Simulation summary

CaMgCdF₆ (P4₂nm, No. 102) | r2SCAN meta-GGA | average electron effective mass: 0.61 m_0
InTe (indium(II) telluride) (P6₃/mmc, No. 194) | r2SCAN+rVV10 | average electron effective mass: 0.28 m_0; vs measured: InTe (tetragonal, I4/mcm): electron mass 0.09 m_e
BaTm₂CoO₅ (Pnma, No. 62) | r2SCAN+U | average electron effective mass: 6.40 m_0
AuInGeS₃ (Cmcm, No. 63) | r2SCAN meta-GGA | average electron effective mass: 0.31 m_0
Zn4SiS6 (Cc) | r2SCAN meta-GGA | average electron effective mass: 0.28 m_0
Cs₂NaTi₃F₁₂ (R3̄m, No. 166) | r2SCAN+U | average electron effective mass: 12.00 m_0
Fe(CO₃)(O₂) (P1, No. 1) | r2SCAN+U+rVV10 | average electron effective mass: 18.00 m_0
FeSeBr₇ (Pc, No. 7) | r2SCAN+U+rVV10 | average electron effective mass: 3.50 m_0